Computed values

formula & space group & case & method & remark & result \\
\hline
Hf$_{3}$Zr$_{3}$CoSb$_{2}$ & P$\bar{6}$2m, No. 189 & - & DFT-PBEsol & - & DOS within ~0.4 eV of E$_{F}$ 0.814 states/eV per atom \\
ZrRhAl$_{5}$ & P4/mmm, No. 123 & neutral rhodium-on-zirconium antisite, 28 atoms per supercell, pure elements as reference & r2SCAN+SOC & - & formation energy E$_{f}$ 1.15 eV \\
YPd$_{2}$Sb (11$\bar{2}$0) surface & P6$_{3}$/mmc, No. 194 & d$_{slab}$ = 11.3 Å & vdW-DF2 & - & DOS within ~0.2 eV of E$_{F}$ 0.612 states/eV per atom \\
In$_{2}$S & R$\bar{3}$m, No. 166 & - & DFT-PBEsol & - & DOS within ~0.4 eV of E$_{F}$ 0.332 states/eV per atom \\
AgCrTiS$_{4}$ & I2$_{1}$2$_{1}$2$_{1}$, No. 24 & - & DFT-PBEsol & - & lattice parameter along the a axis 7.136 angstrom; unit-cell parameter b 7.232 angstrom; unit-cell edge length c 9.987 angstrom \\
Mg5Rh6Bi & C2/m & neutral Mg vacancy (site 2 of 3), 36-atom cell, from the pure elements & vdW-DF-C09 & doubtful: it includes the strain energy of another functional's geometry & formation energy E$_{f}$ 3.96 eV \\
Pb8Te & I4/mmm & (001) surface, 5.0 Å film & DFT-r2SCAN & doubtful & E$_{vac}$ − E$_{F}$ 3.67 eV \\
alpha-NiMoO$_{4}$ & - & molybdenum-site tungsten (site 1 of 2), dopant: W, 25% & DFT-HSE06 & - & lattice parameter along the a axis 9.605 angstrom; unit-cell parameter b 8.781 angstrom; unit-cell edge length c 7.654 angstrom; ⟨d$_{NN}$⟩ (dopant site, 4-fold coordination) 1.818 angstrom; ΔV/V (per-atom volumes) 0.211 % \\